DFT results

An O atom (bonded to 1 In, 1 Ga and 1 Zn; 2.74 Å from the defect) at an O vacancy (charge +2; the missing O was bonded to 1 In and 2 Ga; nearest metals In at 2.1 Å, Ga at 2.6 Å, Ga at 2.7 Å, Ga at 2.8 Å and Zn at 3.0 Å) in amorphous InGaZnO4 was studied in DFT-r2SCAN (remark: such values missed their lab check; a learned potential made the glass; includes a lasting rearrangement of the glass), where its ¹⁷O quadrupole coupling C_Q (eQV_zz/h) equals 5.96 MHz and its η (EFG) equals 0.46.